First-principles data

When Sc3InN4 (C2/c) is calculated with r²SCAN (remark: doubtful: it includes the strain energy of another functional's geometry), the relative energy vs. Fmmm ordering is -6.219 meV atom⁻¹. We ran PBE on Ga2TeSe (P4_2/mcm, #132) and found that its relative energy vs. Fmmm ordering is -1.458 meV atom⁻¹. We ran PBEsol on Ti4Si3Ge (Cmmm, #65) (remark: doubtful: it includes the strain energy of another functional's geometry) and found that its relative energy vs. Fmmm ordering is -5.925 meV atom⁻¹. When In2TeS (Amm2) is calculated with PBEsol (remark: doubtful: it includes the strain energy of another functional's geometry), the relative energy vs. Fmmm ordering is -14.02 meV atom⁻¹.